Calculated properties

regular network Ga-O bond near the interface of a-InGa3Zn2O8 with an a-Al2O3 overlayer, 1.3 Å into the amorphous Al2O3 from interface 1, total charge 0, reaction: among the atoms of Ga-O + H2, a step that breaks H-H and forms O-H and Al-H by HISS (remark: one path at one site in one model; not checked against measurements) → E_IS − E(site⁰) − E(H2, gas) 0.95 eV, E_FS − E(site⁰) − E(H2, gas) 1.93 eV
pristine In–O bond near the a-SiO2/a-InGaZnO4 interface (structural model 2), 0.4 Å into the amorphous SiO2 from interface 1, total charge 0, reaction: among the atoms of In-O + H2, a step that breaks H-H and forms In-H and O-H by HISS (remark: one path at one site in one model; not checked against measurements) → E_IS − E(site⁰) − E(H2, gas) 0.14 eV, E_FS − E(site⁰) − E(H2, gas) 1.43 eV